First-principles data

## indium gallium oxide (amorphous, 2 In per 1 Ga), O atom (bonded to 4 In; 3.04 Å from the defect) at an O vacancy (charge 0; the missing O was bonded to 2 In and 1 Ga; nearest metals Ga at 1.6 Å, In at 1.9 Å, In at 2.6 Å, Ga at 3.1 Å and In at 3.6 Å)
r²SCAN results
remark: such values missed their lab check; a learned potential made the glass
C_Q(¹⁷O): 2.17 MHz
electric-field-gradient (EFG) asymmetry η: 0.83

## indium gallium oxide (amorphous, 1 In per 5 Ga), O atom (bonded to 3 Ga; 3.14 Å from the defect) at an O vacancy with two H 4.0 and 5.8 Å away (charge +2; as one H on metal and a hydroxyl; the missing O was bonded to 3 Ga; the metals nearest to the vacant site are Ga at 2.1 Å, Ga at 2.2 Å, Ga at 2.6 Å, Ga at 2.8 Å and Ga at 3.0 Å)
r²SCAN results
remark: such values missed their lab check; a learned potential made the glass; includes a lasting rearrangement of the glass
C_Q(¹⁷O): 4.93 MHz
electric-field-gradient (EFG) asymmetry η: 0.48

## amorphous In-Ga-Zn-O (In:Ga:Zn = 1:2:1), O atom (bonded to 2 In and 2 Ga at 1.89 to 2.34 Å), defect-free, melt-quenched sample 6
LAK on r²SCAN geometries results
remark: such values missed their lab check; a learned potential made the glass
C_Q(¹⁷O): -2.60 MHz

## amorphous Ga-Zn oxide (Ga:Zn = 1:5), O atom (neighbours Zn at 1.97 Å (which has 4 O), Zn at 1.97 Å (5 O), Zn at 1.98 Å (4 O), Zn at 2.05 Å (5 O); 2.53 Å from the defect) at interstitial H (charge -1; as H on metal; nearest metals Zn at 1.6 Å, Zn at 1.7 Å, Zn at 2.7 Å, Zn at 2.9 Å and Zn at 3.0 Å)
r²SCAN results
remark: such values missed their lab check; a learned potential made the glass; usually not the lowest form at this charge; includes a lasting rearrangement of the glass
C_Q(¹⁷O): 2.98 MHz
electric-field-gradient (EFG) asymmetry η: 0.55

## amorphous In-Ga-Zn-O (In:Ga:Zn = 1:4:1), O atom (bonded to 3 Ga at 1.83 to 1.94 Å), defect-free, melt-quenched sample 6
LAK on r²SCAN geometries results
remark: such values missed their lab check; a learned potential made the glass
C_Q(¹⁷O): 5.31 MHz

## gallium zinc oxide (amorphous, 2 Ga per 1 Zn), O atom (bonded to 2 Ga and 1 Zn; to 3 Ga without the defect; 1.82 Å from the defect) at an O vacancy (charge +2; the missing O was bonded to 2 Ga and 1 Zn; nearest metals Zn at 1.8 Å, Ga at 2.1 Å, Ga at 2.6 Å, Zn at 3.0 Å and Ga at 3.3 Å)
HSE06 on r²SCAN geometries results
remark: such values missed their lab check; a learned potential made the glass
C_Q(¹⁷O): 5.62 MHz

## indium gallium oxide (amorphous, 1 In per 2 Ga), O atom (bonded to 2 In and 1 Ga; 3.06 Å from the defect) at an O vacancy (charge 0; the missing O was bonded to 3 Ga; nearest metals Ga at 1.6 Å, Ga at 1.7 Å, Ga at 2.3 Å, Ga at 2.9 Å and Ga at 3.1 Å)
r²SCAN results
remark: such values missed their lab check; a learned potential made the glass
C_Q(¹⁷O): 2.97 MHz
electric-field-gradient (EFG) asymmetry η: 0.88

## gallium zinc oxide (amorphous, 5 Ga per 1 Zn), O atom (neighbours Ga at 1.83 Å (which has 4 O), Ga at 1.89 Å (5 O), Ga at 1.93 Å (3 O); 3.0 Å from the defect) at an O vacancy (charge 0; the missing O was bonded to 3 Ga; nearest metals Ga at 1.5 Å, Ga at 1.6 Å, Ga at 2.3 Å, Ga at 3.4 Å and Ga at 3.4 Å)
HSE06 on r²SCAN geometries results
remark: such values missed their lab check; a learned potential made the glass
C_Q(¹⁷O): 4.93 MHz
electric-field-gradient (EFG) asymmetry η: 0.26

## amorphous In-Ga-Zn-O (In:Ga:Zn = 1:1:2), O atom (bonded to 3 In and 1 Zn; 3.26 Å from the defect) at interstitial H (charge +1; as a hydroxyl; nearest metals In at 2.7 Å, In at 2.8 Å, Zn at 2.9 Å, Zn at 2.9 Å and Ga at 3.1 Å)
LAK on r²SCAN geometries results
remark: such values missed their lab check; a learned potential made the glass
C_Q(¹⁷O): 2.39 MHz

## indium zinc oxide (amorphous, 5 In per 1 Zn), O atom (bonded to 4 In at 2.05 to 2.47 Å) (the higher in coupling of 2 such), defect-free, melt-quenched sample 7
LAK on r²SCAN geometries results
remark: such values missed their lab check; a learned potential made the glass
C_Q(¹⁷O): -3.04 MHz

## amorphous In-Ga-Zn-O (In:Ga:Zn = 2:3:1), O atom (bonded to 1 In and 2 Ga at 1.84 to 2.43 Å), defect-free, melt-quenched sample 6
LAK on r²SCAN geometries results
remark: such values missed their lab check; a learned potential made the glass
C_Q(¹⁷O): 5.71 MHz

## amorphous In-Ga-Zn-O (In:Ga:Zn = 3:1:1), O atom (bonded to 2 In and 1 Ga; 2.86 Å from the defect) at interstitial H (charge -1; as a hydroxyl; nearest metals In at 2.4 Å, In at 2.7 Å, In at 2.7 Å, In at 3.0 Å and Ga at 3.2 Å)
HSE06 on r²SCAN geometries results
remark: such values missed their lab check; a learned potential made the glass; the structure isn't a minimum in HSE06; it may ionize in a larger cell; metals trap two of the electrons, and in HSE06 such forms are almost never as stable as charge +1; the sign means little, as η is near 1
C_Q(¹⁷O): -4.67 MHz